- Ta2Nb4C3 [P-3m1], -1.5% uniaxial strain along [1-100]: rev-vdW-DF2 (remark: doubtful: the cells may differ in a second way, such as a distortion that only some of them made, so their differences needn't come from the stated change) energy relative to the unstrained cell 1.206 meV/atom, uniaxial stress, positive in tension -2.273 GPa
- Cr [Im-3m]: DFT (PBEsol) elastic constant C44 101.4 GPa, Drude plasma energy (mean over directions) 7.373 eV, resistivity times mean free path, ρλ (mean over directions) 5.674 10⁻¹⁶ Ω m², Poisson's ratio (Hill average) 0.301, longitudinal speed of sound in a polycrystal 7.676 km/s, transverse speed of sound in a polycrystal 4.093 km/s [lab value: C44 100.8 GPa (bcc, single crystal, 298 K), Poisson's ratio 0.21 (isotropic), longitudinal speed of sound 6608 m/s (293 K), transverse speed of sound 4005 m/s (293 K)]
- magnesium mercury sulfide (Mg₅HgS₆) [P3m1]: DFT (PBEsol) hole mass (harmonic mean over directions) 0.470 m_e
- As₃Sb [Pm], -1.6% [001] uniaxial strain: DFT (PBEsol) calculated band gap 0.00 eV